Calculated properties

Within r²SCAN with spin–orbit coupling, HfTiFeCo in F-43m is found to have a net spin magnetization of 0.21 T. CuNi7 in Fm-3m was studied in r²SCAN with spin–orbit coupling, where its net spin magnetization equals 0.63 T. AlNi15Fe4 in P4/mmm was studied in r²SCAN with spin–orbit coupling, where its net spin magnetization equals 1.19 T. Within r²SCAN with spin–orbit coupling, Fe2IrAl in F-43m is found to have a net spin magnetization of 1.27 T.